compound & system & method & remark & log10 of the reverse rate constant in s⁻¹ at 300 °C, per site at unit coverages \\
\hline
fluorine loss from adsorbed SiFI (SiFI* → SiI* + F*) on the Si/Ti-terminated C54-TiSi2(131) slab with bulk axes a < b < c & - & harmonic transition-state theory on RPBE//rev-vdW-DF2 & the surface itself rearranges & 12.1 \\
reaction MoCp(NO)* → Mo(NO)* + (Cp)* on Mo(110) & - & harmonic transition-state theory on RPBE//rev-vdW-DF2 & a ligand is bound by another atom than usual; the path may rise further; only an estimate, as no saddle converged & 7.5 \\
SiBrI2* → SiI2* + Br* on the Si-terminated tetragonal MoSi2(112) surface & - & harmonic transition-state theory on RPBE//rev-vdW-DF2 & a pose with a barely broken bond is lower; the surface itself rearranges & 5.4 \\
the reaction SiI2OH* → SiI2* + OH* on Si-terminated tetragonal WSi2(112) & - & harmonic transition-state theory on optB88-vdW//rev-vdW-DF2 & the same calculation in rev-vdW-DF2 missed its lab check on barriers; a pose with a barely broken bond is lower; no saddle, as the path falls straight to the products & 9.8 \\
reaction Al(acac)(CH3)* → Al(acac)* + CH3* on Al/Co-terminated CoAl(110) & acac: acetylacetonate & harmonic transition-state theory on r2SCAN+rVV10//rev-vdW-DF2 & the same calculation in rev-vdW-DF2 missed its lab check on barriers; the slab's lower magnetic state isn't used & 8.3 \\
elementary step Me-amd_ads + H2O2_ads → HMe-amd_ads + OOH_ads on the (111) facet of Rh & HMe-amd: N,N'-dimethylacetamidine, Me-amd: N,N'-dimethylacetamidinate & harmonic transition-state theory on RPBE//rev-vdW-DF2 & a bond is so stretched that an adsorbate may be little more than its pieces; further bonds break past the saddle & 13.1 \\
dissociation of Mo(NH2)(HF)F4* into Mo(NH2)F4* and HF* on Mo/N-terminated β-Mo2N(001) & - & harmonic transition-state theory on optB88-vdW//rev-vdW-DF2 & the same calculation in rev-vdW-DF2 missed its lab check on barriers; the program warned about an electronic state; no saddle, as the path falls straight to the products; a reactant or product has no intact minimum; further bonds break past the saddle & -6.4 \\
the reaction TaI5* + AlH2* → TaI4* + AlH2I* on Al-terminated Al3Ta(110) & - & harmonic transition-state theory on r2SCAN+rVV10//rev-vdW-DF2 & the same calculation in rev-vdW-DF2 missed its lab check on barriers; further bonds break past the saddle & -3.3 \\